Calculated properties

| Formula | Space group | Case | Theory | Remark | Result |
|---|---|---|---|---|---|
| ordered Mo₀.₇₅W₀.₂₅O₃ | Cm | -2.4% (001) biaxial strain | DFT (PBEsol) | - | lowest zone-center optical phonon frequency (negative if imaginary) -108.0 1/cm |
| BaCaPtAl | R3m | - | AM05 | - | ab-plane ρ × λ 14.48 10⁻¹⁶ Ω m²; product of resistivity and electron mean free path along the c direction 26.96 10⁻¹⁶ Ω m² |
| Ag₄Cu₃AuSb₄ | I-42m | - | TPSS | doubtful: it includes the strain energy of another functional's geometry | excess enthalpy over a mechanical mixture of P4/nmm AgCuSb and P4/nmm AgAuSb 5.418 meV per atom |
| Y₂Ir₂Cu | Immm | - | DFT (PBEsol) | - | lowest zone-center optical phonon frequency (negative if imaginary) 93.01 1/cm |
| Zr4BN3 | Pm-3m | - | DFT-LDA | - | formation enthalpy -1.83 eV/atom |
| Ta3TiW4 | Cmmm | - | HSE06 hybrid DFT | doubtful: it includes the strain energy of another functional's geometry | formation enthalpy -0.02 eV/atom |
| ordered Ag₂GeTe₀.₅S₂.₅ | Cm | - | HSE06 hybrid DFT | - | cell volume per atom 24.1 Å³/atom |
| ordered ZnGa₀.₅Al₀.₅ | C2/m | - | mBEEF | - | DOS within ~0.2 eV of E_F 0.301 states/eV per atom; mean Fermi speed 13.84 10⁵ m/s |
| AgInSe₂O₈ | C2/m | - | PET-MAD-S 1.6 (machine-learned potential) | - | lowest zone-center optical phonon frequency (negative if imaginary) 32.41 1/cm |
| Al₇PAs₅Sb | R3m | - | r2SCANh+SOC | - | calculated direct gap E_g,dir 1.491 eV |
| MgBiO₃ | R-3 | -1% (10-10) biaxial strain | MACE-MPA-0 (machine-learned potential) | without LO-TO splitting | maximum zone-center phonon frequency (no LO-TO splitting) 576 1/cm |
| NbWS₄ | P2/m | - | DFT-LDA | - | DOS within ~0.2 eV of E_F 0.539 states/eV per atom |
| Zr₃RhSi₃Ge₂ | P-62m | using the Zr₃RhGa₃Ge₂ cell parameters | HSE06 hybrid DFT | - | DOS within ~0.2 eV of E_F 0.484 states/eV per atom |
| chalcopyrite copper gallium selenide | - | +1.6% uniaxial strain parallel to [100] | DFT (PBEsol) | - | energy difference ΔE with respect to the unstrained lattice 0.923 meV per atom; tension-positive uniaxial stress 0.874 GPa |
| ordered Sc₀.₈In₀.₂N | I4/m | - | DFT (PBEsol) | - | calculated direct gap E_g,dir 1.435 eV |
| WCuAl₂ | I4/mmm | - | MACE-MPA-0 (machine-learned potential) | - | cell volume per atom 14.2 Å³/atom |